First-principles data

We ran HSE06 on Cs₂CeSe₂I₂ [No. 139] and found that its calculated min. direct gap is 0.94 eV, its bandgap calculated with spin–orbit coupling (SOC) is 0.75 eV and its calculated minimum vertical band gap in the presence of SOC is 0.75 eV.

When LaTc₃O₁₂ [No. 161] is calculated with HSE06, the calculated min. direct gap is 4.89 eV and the bandgap calculated with spin–orbit coupling (SOC) is 4.88 eV.

We ran HSE06 on C₄H₁₀CdCl₄F₆N₂ [No. 15] and found that its calculated min. direct gap is 5.17 eV and its bandgap calculated with spin–orbit coupling (SOC) is 5.17 eV.

We ran r2SCAN+U on YBi₂MnO₆ [No. 1] and found that its calculated min. direct gap is 2.09 eV and its bandgap calculated with spin–orbit coupling (SOC) is 1.88 eV.